RuCo4Ni3 [Pmm2], (110) surface, 8.1 Å film
functional: DFT (PBEsol)
WF: 5.18 eV

(110) intermetallic Sr2MgAg surface [P4/mmm, tetragonal], 11.1 Å film
functional: DFT (PBEsol)
WF: 2.68 eV

(001) intermetallic TiPd2 surface [I4/mmm, tetragonal], 12.9 Å film
functional: HSE06 hybrid DFT
WF: 4.55 eV

(110) intermetallic Zr3Au surface [P4/mmm, tetragonal], 4.5 Å film
functional: HISS+SOC
WF: 4.04 eV

yttrium tin carbide (Y2SnC) [P6_3/mmc, hexagonal], (10-10) surface, 15.5 Å film
functional: HSE06 hybrid DFT
WF: 3.10 eV

ZrTi3V2C6 [C2/m], (110) surface, 8.7 Å film
functional: r2SCAN meta-GGA
WF: 3.88 eV

AgCu4Al2 [I4/mmm], (100) surface, 6.0 Å film
functional: r2SCAN meta-GGA
remark: doubtful: the cells may differ in a second way, such as a distortion that only some of them made, so their differences needn't come from the stated change
WF: 4.03 eV

(110) intermetallic Mg3Sc4Ru surface [P4/mmm, tetragonal], 9.1 Å film
functional: HSE06 hybrid DFT
WF: 3.46 eV

(100) intermetallic Ta3W2Mo surface [P2/m, monoclinic], 5.6 Å film
functional: DFT (PBEsol)
WF: 3.96 eV

(100) intermetallic Ag2Al surface [C2/c, monoclinic], 3.5 Å film
functional: HSE06 hybrid DFT
WF: 4.28 eV

VPt3Zn2, (110) film, about 8 Å thick ({110} on the underlying tetragonal axes), with Pd for the outermost Pt
functional: DFT (PBEsol)
WF: 4.63 eV

intermetallic PdIn, slab cut parallel to the (001) plane, about 10 Å thick, with Sn for the outermost In
functional: DFT (PBEsol)
WF: 4.37 eV

Hf3Pd2NiGaAl2, (010) film, about 12 Å thick ({10-10} on the underlying hexagonal axes)
functional: DFT (PBEsol)
WF: 4.14 eV

(100) intermetallic Nb6PtGa surface [I4/mmm, tetragonal], 9.5 Å film
functional: HSE12s
WF: 4.57 eV

niobium carbide (Nb2C), slab cut parallel to the (010) plane, about 8 Å thick, with Ti for the outermost Nb
functional: r2SCAN meta-GGA
WF: 3.27 eV

intermetallic YAl, slab cut parallel to the (001) plane, about 11 Å thick
functional: HISS
WF: 3.48 eV

gold germanide (Au12Ge) [Im-3, cubic], (001) surface, 3.8 Å film
functional: HSE06 hybrid DFT
WF: 5.33 eV

Ta3W4Cr [P4/mmm], (110) surface, 11.1 Å film
functional: DFT-LDA
WF: 4.56 eV

(100) MgGa2SiN4 surface [I-42m, tetragonal], 4.5 Å film
functional: DFT (PBEsol)
WF: 5.70 eV

(11-20) intermetallic TiNbMo surface [P3m1, trigonal], 11.2 Å film
functional: r2SCAN meta-GGA
WF: 4.51 eV

(100) RhGeO4 surface [Cmmm, orthorhombic], 12.6 Å film
functional: vdW-DF3-opt1
WF: 6.76 eV

calcium platinum aluminum silicide (CaPt2AlSi) [P4/nmm, tetragonal], (100) surface, 8.3 Å film
functional: DFT (PBEsol)
WF: 4.01 eV

intermetallic Mg5Zr4, slab cut parallel to the (101) plane, about 8 Å thick ({103} on the underlying tetragonal axes)
functional: DFT (PBEsol)
WF: 3.67 eV

(010) intermetallic PtNiCu3 surface [Imm2, orthorhombic], 3.5 Å film
functional: PBEsol+SOC
WF: 4.84 eV